Computed values

| formula | case | theory | result |
|---|---|---|---|
| isolated neutral Mg–Mn atom pair | spin treatment: unrestricted, state: lowest found | scalar-relativistic r²SCAN | S² expectation value at an internuclear distance of 1 Å 1.50; S² expectation value at an internuclear distance of 1.1 Å 0.78; S² expectation value at an internuclear distance of 1.2 Å 3.80; S² expectation value at an internuclear distance of 1.3 Å 3.94; S² expectation value at an internuclear distance of 1.4 Å 4.07; S² expectation value at an internuclear distance of 1.5 Å 4.17 |
| isolated neutral Br–Ta atom pair | spin treatment: unrestricted, state: lowest found | scalar-relativistic r²SCAN | S² expectation value at an internuclear distance of 1.4 Å 1.01; S² expectation value at an internuclear distance of 1.5 Å 1.01; S² expectation value at an internuclear distance of 1.6 Å 1.01; S² expectation value at an internuclear distance of 1.8 Å 1.01; S² expectation value at an internuclear distance of 2 Å 6.01; S² expectation value at an internuclear distance of 2.2 Å 6.01 |